Computed values

## amorphous In2O3, O atom (bonded to 4 In; 3.28 Å from the defect) at an O vacancy holding one H (charge +1; as H on metal; the missing O was bonded to 3 In; nearest metals In at 2.1 Å, In at 2.2 Å, In at 2.3 Å, In at 3.1 Å and In at 3.2 Å)
DFT-r2SCAN results
remark: such values missed their lab check; a learned potential made the glass
electric quadrupole coupling constant C_Q of the O-17 nucleus: -2.69 MHz
quadrupolar asymmetry parameter η_Q: 0.73